DFT results

LaZrGa (P4/nmm, no. 129) | r2SCAN meta-GGA | mean atoms-in-molecules (AIM) basin volume for La 27.7 Å³ | mean atoms-in-molecules (AIM) basin volume for Zr 20.1 Å³ | mean atoms-in-molecules (AIM) basin volume for Ga 31.2 Å³
BiCo3O8 (C2/m) | r2SCAN+U | mean atoms-in-molecules (AIM) basin volume for Bi 14.8 Å³ | mean atoms-in-molecules (AIM) basin volume for Co 6.8 Å³ | mean atoms-in-molecules (AIM) basin volume for O 13.1 Å³
La₂HfZrP₄ (P2/m, no. 10) | r2SCAN meta-GGA | mean atoms-in-molecules (AIM) basin volume for La 21.4 Å³ | mean atoms-in-molecules (AIM) basin volume for Hf 14.1 Å³ | mean atoms-in-molecules (AIM) basin volume for Zr 14.2 Å³ | mean atoms-in-molecules (AIM) basin volume for P 26.8 Å³
BaIn₂Ga₂ (I4/mmm, no. 139) | r2SCAN meta-GGA | mean atoms-in-molecules (AIM) basin volume for Ba 27.9 Å³ | mean atoms-in-molecules (AIM) basin volume for In 26.8 Å³ | mean atoms-in-molecules (AIM) basin volume for Ga 24.1 Å³
Y₅MgAu₄ (P4/mmm, no. 123) | r2SCAN meta-GGA | mean atoms-in-molecules (AIM) basin volume for Y 17.0 Å³ | mean atoms-in-molecules (AIM) basin volume for Mg 27.7 Å³ | mean atoms-in-molecules (AIM) basin volume for Au 31.8 Å³
Hf2GaGe3 (Amm2) | r2SCAN meta-GGA | mean atoms-in-molecules (AIM) basin volume for Hf 14.4 Å³ | mean atoms-in-molecules (AIM) basin volume for Ga 16.9 Å³ | mean atoms-in-molecules (AIM) basin volume for Ge 20.0 Å³
Cs₂ZrSe₃ (Cmcm, no. 63) | r2SCAN+rVV10 | mean atoms-in-molecules (AIM) basin volume for Cs 40.0 Å³ | mean atoms-in-molecules (AIM) basin volume for Zr 14.9 Å³ | mean atoms-in-molecules (AIM) basin volume for Se 42.0 Å³
Li₄Mn₃Cr(PO₄)₄ (Pm, no. 6) | r2SCAN+U | mean atoms-in-molecules (AIM) basin volume for Li 3.2 Å³ | mean atoms-in-molecules (AIM) basin volume for Mn 10.4 Å³ | mean atoms-in-molecules (AIM) basin volume for Cr 10.8 Å³ | mean atoms-in-molecules (AIM) basin volume for P 2.8 Å³ | mean atoms-in-molecules (AIM) basin volume for O 14.7 Å³
Ca₂AgOsO₆ (R3, no. 146) | r2SCAN meta-GGA | mean atoms-in-molecules (AIM) basin volume for Ag 18.1 Å³ | mean atoms-in-molecules (AIM) basin volume for Ca 12.0 Å³ | mean atoms-in-molecules (AIM) basin volume for Os 9.7 Å³ | mean atoms-in-molecules (AIM) basin volume for O 13.7 Å³
Ca₆Mg₂O (Fm3̄m, no. 225) | r2SCAN meta-GGA | mean atoms-in-molecules (AIM) basin volume for Ca 19.0 Å³ | mean atoms-in-molecules (AIM) basin volume for Mg 61.5 Å³ | mean atoms-in-molecules (AIM) basin volume for O 18.0 Å³
Sr₂Au₃Zn₆ (P6̄2m, no. 189) | r2SCAN meta-GGA | mean atoms-in-molecules (AIM) basin volume for Sr 18.6 Å³ | mean atoms-in-molecules (AIM) basin volume for Au 28.4 Å³ | mean atoms-in-molecules (AIM) basin volume for Zn 17.3 Å³
Mg₂Ag₃Ge (P6₃/mmc, no. 194) | r2SCAN meta-GGA | mean atoms-in-molecules (AIM) basin volume for Mg 7.5 Å³ | mean atoms-in-molecules (AIM) basin volume for Ag 24.2 Å³ | mean atoms-in-molecules (AIM) basin volume for Ge 23.6 Å³
Sc₃Ag₂Zn₇ (R3̄m, no. 166) | r2SCAN meta-GGA | mean atoms-in-molecules (AIM) basin volume for Sc 12.7 Å³ | mean atoms-in-molecules (AIM) basin volume for Ag 20.1 Å³ | mean atoms-in-molecules (AIM) basin volume for Zn 17.5 Å³
Zn₃Te₂Se (Cc, no. 9) | r2SCAN+rVV10 | mean atoms-in-molecules (AIM) basin volume for Zn 16.1 Å³ | mean atoms-in-molecules (AIM) basin volume for Te 38.5 Å³ | mean atoms-in-molecules (AIM) basin volume for Se 31.5 Å³
Mg₂Zn₁₇ (R3̄m, no. 166) | r2SCAN meta-GGA | mean atoms-in-molecules (AIM) basin volume for Mg 7.2 Å³ | mean atoms-in-molecules (AIM) basin volume for Zn 16.2 Å³
KVO(SO₄)₂ (P2₁2₁2₁, no. 19) | r2SCAN meta-GGA | mean atoms-in-molecules (AIM) basin volume for K 21.0 Å³ | mean atoms-in-molecules (AIM) basin volume for V 6.6 Å³ | mean atoms-in-molecules (AIM) basin volume for S 3.6 Å³ | mean atoms-in-molecules (AIM) basin volume for O 15.8 Å³